Formula & Space group & Theory & Result \\
\hline
Hf2Ga & I4/mmm & BLYP & density of states N(E) averaged over approximately EF ± 0.2 eV 0.464 states/eV per atom; ⟨vF⟩ 5.083 10⁵ m/s \\
IrNb₃Pt₂ & P4/mmm & rev-vdW-DF2 & density of states N(E) averaged over approximately EF ± 0.2 eV 0.686 states/eV per atom \\